First-principles data

a (10-1)-oriented TaScCa2O6 surface (space group P2_1/m) was studied in r²SCAN, where its surface energy equals 1.16 J/m².

The (010) surface of Sc3TaO7 (space group Cm) was studied in r²SCAN, where its surface energy equals 1.01 J/m².

Within r²SCAN, a (131)-oriented Sc6SiS5 surface (space group C2/m) is found to have a surface energy of 0.69 J/m².

The (211) surface of Fe5Co24 (space group I-43m) was studied in r²SCAN, where its surface energy equals 2.56 J/m².

a (001)-oriented ScNa4As surface (space group I4/mmm) was studied in r²SCAN, where its surface energy equals 0.22 J/m².

Within r2SCAN+rVV10, a (10-3)-oriented ordered Sn2SiTe0.25Se1.25S2.5 surface (space group P1) (remark: perhaps lowered by a distortion) is found to have a surface energy of 0.28 J/m².

Within r2SCAN+rVV10, a (001)-oriented Cd4MgLi2SiTe8 surface (space group I-4m2) is found to have a surface energy of 0.40 J/m².

Within r2SCAN+rVV10, the (131) surface of Rb3Cu5Se5 (space group C2221) is found to have a surface energy of 0.31 J/m².

a (101)-oriented Nb5GeSb2 surface (space group I4/mcm) was studied in r2SCAN+rVV10, where its surface energy equals 1.75 J/m².

The (11-1) surface of TmYO2(O2) (space group Cm) was studied in r²SCAN, where its surface energy equals 1.03 J/m².

The (311) surface of La3CuAs2Te2 (space group Fdd2) was studied in r²SCAN, where its surface energy equals 0.79 J/m².

The (0001) surface of TlYTe2 (space group R-3m) was studied in r2SCAN+rVV10, where its surface energy equals 0.32 J/m².

Within r²SCAN, the (151) surface of Ta2W3Si10 (space group C2/m) is found to have a surface energy of 2.20 J/m².

a (10-14)-oriented Al2GaAg surface (space group R-3m) was studied in r2SCAN+rVV10, where its surface energy equals 0.80 J/m².

a (001)-oriented BeNiMn2 surface (space group P4/nmm) was studied in r²SCAN, where its surface energy equals 2.42 J/m².

a (11-1)-oriented Sn4Tl3CsS6 surface (space group P2_1) was studied in r2SCAN+rVV10, where its surface energy equals 0.35 J/m².